compound & symmetry & theory & Poisson's ratio (Hill average) & longitudinal speed of sound in a polycrystal [km/s] & transverse speed of sound in a polycrystal [km/s] & elastic Debye temperature [K] & lab value \\
\hline
ScN & Fm$\bar{3}$m, #225 & DFT (LDA) & 0.195 & 10.15 & 6.251 & 925.9 & Debye temperature 721 K \\